crystal & space group & case & functional & remark & result \\
\hline
Ba$_{3}$Ta$_{2}$CrO$_{9}$ & P-3m1 & - & OFR2 & doubtful: it includes the strain energy of another functional's geometry & ΔH$_{f}$ -3.0 eV/atom \\
SnHg$_{3}$Se$_{4}$(1 0 0) & I-42m & 9.4 Å film & GGA-PBEsol & - & surface energy σ 0.4 J/m^2 \\
ScInZnSe$_{3}$(0 1 0) & P2$_{1}$/m & 5.8 Å film & r²SCAN & - & surface energy σ 0.5 J/m^2 \\
IrCoGe$_{4}$ & P4/mmm & In substitutional on Ir, 1 in 4 & r2SCAN+SOC & - & near-Fermi-level density of states (DOS, window half-width ≈ 0.4 eV) 0.364 states/eV per atom \\
NbCr2Se6 & - & neutral Se vacancy (next to 2 Cr and 1 Nb) in a sheet, 27-atom cell & HSE & doubtful & M$_{tot}$ per cell 17 μB \\
LaGa2Si2 & P-3m1 & - & r²SCAN & - & near-Fermi-level density of states (DOS, window half-width ≈ 0.2 eV) 0.360 states/eV per atom \\
δ′-dititanium nitride & I4$_{1}$/amd & - & r2SCAN+D3(BJ)+SOC & - & near-Fermi-level density of states (DOS, window half-width ≈ 0.4 eV) 0.454 states/eV per atom \\
Mn$_{4}$Co$_{4}$Si$_{3}$Ge & Pm & - & PET-OMat-S (machine-learned potential) & - & ΔH$_{f}$ -0.4 eV/atom \\
pyroxene SrCoGe$_{2}$O$_{6}$(0 0 1) & - & 7.9 Å film & HSE & - & ionization energy 6.6 eV \\
La$_{3}$AgAl$_{3}$Ge$_{2}$ & P31m & neutral Ag on the Al site, 27-atom cell, from the pure elements & DFT-LDA & doubtful: it includes the strain energy of another functional's geometry & defect formation energy 0.1 eV \\
AgCrTe$_{2}$(10-10) & R-3m & 3.4 Å film & r²SCAN & - & surface energy σ 0.5 J/m^2 \\
WAlO$_{4}$ & Cmmm & In substitutional on W, 1 in 4 & PET-OMAD-S (machine-learned potential) & - & substitution energy E$_{sub}$ 2.3 eV \\